Simulation summary

gaseous GaMe(NMe2)⁻, singlet, anion of: (dimethylamido)(methyl)gallium by ωB97X-D3(BJ) -> Ga-C distance (center to ligand) 2.095 Å, Ga-N distance 1.954 Å, C-Ga-N angle 98 degrees
ordered Hf$_{0.5}$Zr$_{0.5}$O$_{2}$ in Pc, hydrogen at an interstitial site, ordered phase of the alloy, minimum-energy defect configuration at each q by DD-r²SCAN (remark: not checked against measurements) -> transition level above valence band (+1/-1) 4.39 eV, pressure coefficient of the transition level's height above the valence band (+1/-1) 5 meV/GPa, pressure coefficient of the transition level's depth below the conduction band (+1/-1) 9 meV/GPa
amorphous mixed oxide of indium, gallium and zinc in the atomic proportions 10:1:1, O atom (bonded to 2 In and 1 Ga; 2.40 Å from the defect) at interstitial H (charge +1; as a hydroxyl; nearest metals In at 2.6 Å, In at 2.7 Å, In at 2.8 Å, Ga at 3.0 Å and In at 3.2 Å) by HSE06 on r²SCAN geometries (remark: such values missed their lab check; a learned potential made the glass) -> quadrupole coupling C_Q of ¹⁷O 4.97 MHz
gaseous CoCl(OH), name: chloro(hydroxo)cobalt by B2GP-PLYP-D3(BJ)//ωB97X-D3(BJ) (remark: not checked against measurements; spin-contaminated) -> vertical electron affinity 1.55 eV, adiabatic electron affinity 1.73 eV